Crystal & Case & Theory & ΔE$_{mix}$ vs. isostructural 2D HfSSe and 2D HfSTe [meV atom⁻¹] \\
\hline
Hf4S4TeSe3 & sheet & MACE-MPA-0+D3(BJ) (machine-learned potential) & 1.438 \\